First-principles data

DFT (r2SCAN) run on hexagonal SnMn3 in P63/mmc finished: shear modulus = 48 GPa, Young's modulus = 120 GPa
DFT (r2SCAN) run on hexagonal MnPtGa in P63/mmc finished: shear modulus = 49 GPa, Young's modulus = 132 GPa
DFT (r2SCAN) run on Sn4In2NiLu2 in Cmmm finished: shear modulus = 41 GPa, Young's modulus = 103 GPa
DFT (r2SCAN) run on Ga2CoMn in P4/mmm finished: shear modulus = 69 GPa, Young's modulus = 173 GPa
DFT (r2SCAN) run on In6AuCs3 in Pm-3m finished: shear modulus = 14 GPa, Young's modulus = 33 GPa
DFT (r2SCAN) run on Li5BO4 in Pbca finished: shear modulus = 63 GPa, Young's modulus = 153 GPa
DFT (r2SCAN) run on FeScAs2 in P3m1 finished: shear modulus = 22 GPa, Young's modulus = 59 GPa
r2SCAN+rVV10 run on AgI in Fm-3m finished: shear modulus = 13 GPa, Young's modulus = 36 GPa [experimental value: AgI (β, P63mc): shear modulus = 4.4 GPa, Young's modulus = 12 GPa]
DFT (r2SCAN) run on Nb8TaGe in R-3m finished: shear modulus = 31 GPa, Young's modulus = 89 GPa
DFT (r2SCAN) run on CuPd2NiCo in I4mm finished: shear modulus = 58 GPa, Young's modulus = 157 GPa
DFT (r2SCAN) run on FeBeSi in I4mm finished: shear modulus = 189.5 GPa, Young's modulus = 440 GPa
r2SCAN+U run on Fe3O2F5 in P21/c finished: shear modulus = 41 GPa, Young's modulus = 108 GPa
r2SCAN+D4 run on Bi6Po2Te4Se3 in C2/m finished: shear modulus = 17 GPa, Young's modulus = 43 GPa
r2SCAN+U+rVV10 run on molybdenum(IV) oxybromide (MoOBr2) in P42/mcm finished: shear modulus = 26 GPa, Young's modulus = 63 GPa
r2SCAN+rVV10 run on CrMgSb in P4/nmm finished: shear modulus = 34 GPa, Young's modulus = 86 GPa
DFT (r2SCAN) run on CoMnAs in F-43m finished: shear modulus = 66 GPa, Young's modulus = 167 GPa